Nb1 Pd1 Si1 in Pnma, #62, (010) facet, film 5.6 angstroms in thickness by r2SCAN+D3(BJ)-ATM -> surface energy per unit area 2.71 J/m^2
C3 W2 Zr2 in R-3m, #166 by HSE -> electronic density of states near the Fermi level (within about 0.4 eV) 0.246 states/eV per atom
I6 Li2 Te1, isolated sheet by HISS -> conduction band minimum below the vacuum level 4.07 eV
hexagonal Ti5Si3, Co_Ti (15-fold site), on 1 of 20 sublattice sites by r2SCAN+rVV10 -> ΔE_sub 2.00 eV
In3Ga3P4Sb2 in P1, neutral Ga vacancy (next to 1 In, 1 P and 2 Sb), 36-atom cell by r²SCAN -> electronic density of states near the Fermi level (within about 0.4 eV) 0.252 states/eV per atom
Be2 S1 Se4 Zn3 in I-4m2, #119 by r2SCAN+rVV10 -> calculated maximum bandgap in the neighbourhood of the Fermi energy 2.526 eV, calculated gap between the highest occupied and lowest unoccupied levels 2.526 eV
Al1 Ba2 O6 Ta1 in R-3m, #166, Cd_Al (site 1 of 2), on 1 of 4 sublattice sites by r²SCAN -> length of lattice vector a 5.829 Å, length of lattice vector c 28.85 Å, average nearest-neighbor distance at the 6-coordinate dopant site 2.247 Å, volumetric strain based on volume per atom 5.219 %
WMoCuAl9 in P312, Ga substituting for Al (site 4 of 4), 1 in 27 by r²SCAN -> ΔE_sub 0.34 eV
La1 Mg1 Ru1 in P31m, #157, Ni_Ru (next to 3 La and 6 Mg), on 1 of 9 sublattice sites by HSE -> ΔE_sub -0.73 eV
La4Y6PdPt3 in P1 by r²SCAN -> V/N 28.6 Å^3/atom
Cs1 K1 Mg1 Pb1 in P2_1/m, #11, Li_Mg, on 1 of 8 sublattice sites by r²SCAN (remark: doubtful: the result may have an error that comes from the set-up or the analysis) -> maximum atom-resolved spin moment 0.139 μB
Ag1 Au1 Sr1 in P-6m2, #187 by DFT-LDA -> electronic density of states near the Fermi level (within about 0.2 eV) 0.307 states/eV per atom, average electron speed at the Fermi level 8.375 10⁵ m/s, G_Hill 23.32 GPa, Hill Young's modulus EH 61.80 GPa, elastic stiffness coefficient c11 121.3 GPa, elastic stiffness coefficient c12 78.47 GPa
Ca1 Ge4 O10 Sr1 in P1, #1 by HSE -> absorption edge at α = 10 μm⁻¹ 5.580 eV, R at 589 nm 9.530 %, real part of the complex refractive index at 589 nm 1.893, extinction coefficient at 589 nm 0.000, real part of the complex refractive index at 193 nm 2.213, extinction coefficient at 193 nm 0.301
F3 Ga1, (10-10) slab, t ≈ 7 Å, outermost F atoms replaced with H by DFT-LDA -> conduction band minimum below the vacuum level 3.76 eV
Cu1 Pt2 in Pnma, #62, (001) facet, film 8.1 angstroms in thickness by r2SCAN+SOC -> calculated E_gap 0.00 eV
Zr3Co3ZnHg2 in Amm2 by GGA-PBEsol -> E_f -0.26 eV per atom
Na1 Rh1 Se2 in R-3m, #166, Co_Rh, on 1 of 7 sublattice sites by HSE -> calculated maximum bandgap in the neighbourhood of the Fermi energy 1.599 eV, calculated gap between the highest occupied and lowest unoccupied levels 1.599 eV
Cu1 Hf4 Zn1 in P4/mcc, #124, neutral Va_Cu, relative to the pure elements, supercell of 24 atoms by BLYP (remark: doubtful: it includes the strain energy of another functional's geometry) -> ΔEf 0.98 eV
Al3 Ga2 P4 Sb1 in Imm2, #44, As_P (site 3 of 4), on 1 of 12 sublattice sites by r2SCAN+D3(BJ) -> ΔE_sub 0.18 eV
Ba1 Bi4 Mg2 Sr1 in I4mm, #107, Sb_Bi (site 2 of 3), on 1 of 20 sublattice sites by HISS (remark: doubtful: the k-points may have missed a band edge, or a crossing of bands) -> calculated maximum bandgap in the neighbourhood of the Fermi energy 0.228 eV, calculated gap between the highest occupied and lowest unoccupied levels 0.228 eV
Cd1 S3 Se1 Zn3 in P3m1, #156, Mg_Cd (next to 4 S), on 1 of 8 sublattice sites by r²SCAN -> ΔE_sub -1.77 eV
Au1 I1 in Cmme, #67, Te_I, on 1 of 16 sublattice sites by HSE06+D3(BJ) (remark: doubtful: it includes the strain energy of another functional's geometry) -> ΔE_sub 1.33 eV
Zn2HgSe3 in P1 by PET-OMat-S+D3(BJ) (machine-learned potential) -> G_Hill 23.42 GPa, Hill Young's modulus EH 61.91 GPa, maximum phonon frequency at Γ (simulation cell) 245.2 cm^-1, isotropic Poisson ratio (VRH) 0.322, polycrystalline P-wave velocity 3.545 km/s, transverse elastic wave velocity in the polycrystal 1.817 km/s
ordered Ba0.2Sr0.8O in C2/m, #12, (010) facet, film 5.5 angstroms in thickness by r2SCAN+D4 -> conduction band minimum below the vacuum level 1.33 eV
ZnGa8Al2 in Cmmm, Sn substituting for Al, 1 in 6 by GGA-PBEsol (remark: doubtful: it relaxed to a cell whose proportions differ from the given one's by over 8%) -> electronic density of states near the Fermi level (within about 0.4 eV) 0.384 states/eV per atom
Ca1 Sn2 Te3, (001) slab, slab thickness ca. 13 Å, Miller indices {110} in the underlying cubic lattice, S substitution at the outermost Te positions by HLE16 -> calculated E_gap 1.22 eV
ScAu5 in C2/m, (010) surface, 8.1 Å film by HSE -> electronic density of states near the Fermi level (within about 0.2 eV) 0.353 states/eV per atom
Al1 Pd4 in P2_13, #198 by v2-sregTM -> electronic density of states near the Fermi level (within about 0.4 eV) 0.673 states/eV per atom
Ni6GaAl5 in Cmmm by HISS -> electronic density of states near the Fermi level (within about 0.4 eV) 0.284 states/eV per atom
Mg14SiSb in P-6m2, neutral Mg vacancy (next to 12 Mg), 32-atom cell by vdW-DF-cx -> electronic density of states near the Fermi level (within about 0.4 eV) 0.383 states/eV per atom
Ag2 Al1 Y3 in P-3m1, #164 by HSE -> calculated E_gap 0.00 eV
B4 Nb2 Sc1 in Immm, #71, (100) facet, film 7.8 angstroms in thickness by N12 -> calculated E_gap 0.00 eV